Calculated properties

| Crystal | Space group | System | Theory | Remark | Substitution energy [eV] |
|---|---|---|---|---|---|
| Mg2RhAu | Fm-3m | Cu substituting for Rh, 1 in 8 | PET-OMat-S (machine-learned potential) | - | 0.79 |
| Ca₅Ge₃ | No. 140 | Sb atom occupying a Ge lattice site (8-fold site), 1 in 12 | DFT (PBEsol) | - | -1.35 |
| cinnabar-type CdTe | P3121 | Au substituting for Cd, 1 in 12 | DFT (PBEsol) | doubtful | 1.03 |
| hafnon (hafnium silicate) | - | Pb atom occupying a Hf lattice site, 1 in 6 | revTPSS | doubtful: it includes the strain energy of another functional's geometry | 8.79 |
| CoTlB₂O₆ | No. 148 | Rh atom occupying a Co lattice site, 1 in 4 | r2SCAN+rVV10 | - | 0.95 |
| ordered In₁.₅Ga₀.₅O₃ | No. 148 | Si atom occupying a Ga lattice site (site 1 of 2), 1 in 4 | DFT (PBEsol) | doubtful | -1.77 |
| In3AlAs2Sb2 | C2 | Si substituting for Al, 1 in 5 | hybrid DFT (HSE06) | doubtful | 1.50 |
| In₄AuPd₅ | No. 123 | Cu atom occupying an Au lattice site, 1 in 4 | r2SCAN+SOC | doubtful: it includes the strain energy of another functional's geometry | 0.22 |
| SbTe | No. 164 | Li atom occupying a Sb lattice site (site 2 of 3), 1 in 24 | rVV10 | - | -1.02 |
| WNbTa₂S₈ | No. 156 | P atom occupying a S lattice site (site 4 of 8), 1 in 32 | r2SCAN+SOC | doubtful: it includes the strain energy of another functional's geometry | 2.09 |
| SnGa₃Pt₄Sr₂ | No. 115 | Cd atom occupying a Sn lattice site, 1 in 4 | DFT (r2SCAN) | - | 0.50 |
| Hg₂Cd₂SeTe₃ | No. 115 | Zn atom occupying a Hg lattice site, 1 in 8 | PBEsol+D3(BJ) | doubtful: it includes the strain energy of another functional's geometry | -0.19 |
| AlB2-type scandium diboride | No. 191 | Ga atom occupying a B lattice site, 1 in 16 | DFT (PBEsol) | - | 2.35 |
| Co2Al5 | P63/mmc | Ga substituting for Co (12-fold site), 1 in 8 | hybrid DFT (HSE06) | doubtful: it includes the strain energy of another functional's geometry | 2.26 |
| Sc5Sb3S | P-31m | P substituting for S, 1 in 6 | DFT (PBEsol) | - | 1.18 |
| GaAlAsSb | P3m1 | Ge substituting for Sb (next to 4 Ga), 1 in 9 | hybrid DFT (HSE06) | doubtful: it includes the strain energy of another functional's geometry | 0.71 |
| hafnium trisulfide | No. 11 | Ge atom occupying a S lattice site (site 3 of 3), 1 in 24 | rVV10 | - | 4.32 |
| Ni₃Sb₂As₂ | No. 14 | Ag atom occupying a Ni lattice site (8-fold site), 1 in 12 | PET-OMat-S (machine-learned potential) | - | 1.45 |
| niobium monosulfide | No. 164 | Au atom occupying a Nb lattice site, 1 in 18 | DFT (r2SCAN) | doubtful: it includes the strain energy of another functional's geometry | 2.73 |
| phosphorus | - | substitutional O impurity in a sheet, 1 in 48 | MACE-MPA-0 (machine-learned potential) | doubtful: it relaxed to a cell whose proportions differ from the given one's by over 8% | -0.90 |
| RhRu₃ | No. 194 | Cu atom occupying a Ru lattice site, 1 in 18 | DFT (PBEsol) | - | 0.69 |
| chalcopyrite silver aluminium sulfide | - | Na atom occupying an Al lattice site, 1 in 8 | hybrid DFT (HSE06) | - | 4.00 |
| cubic Laves phase Cr₂Ta | - | Pb atom occupying a Cr lattice site, 1 in 16 | DFT (PBEsol) | - | 2.33 |
| V₃P | No. 223 | As atom occupying a P lattice site, 1 in 8 | hybrid DFT (HSE06) | - | 0.78 |